r2SCAN+rVV10 predicts that CF$_{2}$ adsorbed on Cl-terminated Ge(111), with one Cl on each top Ge atom (coverage 0.80 × 10¹⁴ cm⁻², molecular state) (remark: at best metastable, as a reacted form is lower in r2SCAN+rVV10) has a minimum nonbonded C(ads)···Cl(surf) distance of 3.13 Å and a largest C-F bond length change upon adsorption of 0.000 Å. r2SCAN+rVV10//rev-vdW-DF2 predicts that the reaction Si3H8* → SiH3SiHSiH3* + H* on Ru/Si-terminated CsCl-type RuSi(110) precovered with 3.1 PF3 per nm² (0.97 nm² cell) (remark: the same calculation in rev-vdW-DF2 missed its lab check on clean surfaces' barriers; an adsorbate has partly split; an adsorbed state may be short-lived) has an E$_{TS}$ − E(separately adsorbed products) of 0.83 eV. GGA-PBEsol gives the polar Pca2₁ phase of ZrO$_{2}$ with 6.25 cat.% Eu and compensating vacancies on 1.56% of O sites (all stresses relaxed to zero, one SQS model Zr$_{30}$Eu$_{2}$O$_{63}$, homogeneous (not domain-wall) switching with polar and spacer layers swapped) (remark: not checked against measurements) an activation barrier for ferroelectric switching of 20.0 meV per formula unit, an energy of the switched state relative to the initial state, with the dopant sites unchanged of 6.5 meV per formula unit and a ferroelectric polarization P$_{s}$ along c, half of the total reversal 2P_s of 48.1 μC/cm². HSE06 on r2SCAN+rVV10 geometries predicts that wurtzite Al0.67Sc0.33N with Zn on 4.17% of the cation sites and Hf on 4.17% of the cation sites (stress-free, one quasi-random Al28Sc16Hf2Zn2N48 cell, lowest unconstrained path found for polarization reversal in 48 formula units) (remark: not checked against measurements) has an activation barrier for ferroelectric switching of 53.3 meV per formula unit. LAK on r2SCAN geometries gives an O atom (bonded to 1 In and 2 Ga at 1.83 to 2.09 Å) in amorphous In-Ga-Zn oxide (In:Ga:Zn = 1:3:2) (defect-free, quenched sample 6) (remark: such values missed their lab check; a learned potential made the glass) a ¹⁷O quadrupolar coupling constant C_Q of 4.85 MHz. TASK gives near-interface O vacancy in SiO$_{2}$/Ge(001) (2.8 Å from interface 2 in a-SiO$_{2}$, coordinated by 2 Si) (remark: one site in one model; not converged with the cell's size; the same calculation in HSE06 missed its lab check) a spacing of the (q/q−1) and (q+1/q) charge transition levels, U_eff = ε(q/q−1) − ε(q+1/q), at q = +1 of -1.40 eV. r2SCAN+rVV10 gives one CO2 molecule in amorphous TiSi2O6 (at one cell's bottleneck, in a ring of 7 Si and 7 O atoms, centred 1.74 Å from the nearest atom of the undisturbed glass, closest contact C to O 2.56 Å, at the transition state) (remark: a learned potential made the glass; for the intact gas, which may also react with the glass) a 7th highest harmonic normal-mode frequency of the gas species with the glass network fixed of 200 cm⁻¹ and a 8th highest harmonic normal-mode frequency of the gas species with the glass network fixed of 180 cm⁻¹. HSE gives Fe on Ga's site next to Li on Ga's site in wurtzite GaN in P63mc (charge +1, spin 3, about Cs symmetry, nucleus: Ga with 4 N at 1.93 to 1.95 Å, 5.57 Å from the atom with the most spin, mean of 2 alike) (remark: may be spin-contaminated; the isotropic part lacks core polarization) a ⁶⁹Ga isotropic hyperfine coupling of -17.6 MHz and a ⁶⁹Ga anisotropic hyperfine parameter b (A∥ = a + 2b) of 0.30 MHz.